Simulation summary

According to PBEsol, GeF3 in Fm-3m has a formation energy per atom of -2.28 eV atom⁻¹.
At the AM05 level, Ga5AlN6 in P31m (remark: doubtful: it includes the strain energy of another functional's geometry) shows a formation energy per atom of -0.80 eV atom⁻¹.
At the vdW-DF2 level, Y5InN6 in P2/m (remark: doubtful: it includes the strain energy of another functional's geometry) shows a formation energy per atom of -1.46 eV atom⁻¹.
According to optB88-vdW, BiSbSe3 in Pmn21 has a formation energy per atom of -0.32 eV atom⁻¹.
At the HSE06 level, RbKAgAs in P21/m shows a formation energy per atom of -0.43 eV atom⁻¹.
According to vdW-DF-cx, ZrNb2Pd3Zn6 in Imm2 (remark: doubtful: it includes the strain energy of another functional's geometry) has a formation energy per atom of -0.28 eV atom⁻¹.
According to LDA, HfTiN2O in I4mm has a formation energy per atom of -2.32 eV atom⁻¹.
At the PET-OMat-S (machine-learned potential) level, Mg6In2N in Fm-3m shows a formation energy per atom of -0.27 eV atom⁻¹.
At the r2SCAN+SOC level, AlZr3 in P63/mmc shows a formation energy per atom of -0.31 eV atom⁻¹.
According to LDA, Zr4Ti4SiGe3 in I4mm has a formation energy per atom of -0.83 eV atom⁻¹.
According to r2SCAN, Ba3InO5 in I4/mcm has a formation energy per atom of -2.30 eV atom⁻¹.
According to SG4, Ti3SiC in Pm-3m has a formation energy per atom of -0.68 eV atom⁻¹.